Simulation summary

crystal; space group; system; method; work function [eV]
Mo2Nb2Ta2C3; C2/m; (0 0 1) face, 14.0 Å thick film; GGA-PBE; 4.57